First-principles data

At the PBE+D3(BJ) level, rhombohedral Al3 In4 P7 (R3m, rhombohedral) (remark: doubtful: it includes the strain energy of another functional's geometry) shows a formation energy from the elements of -0.37 eV/atom.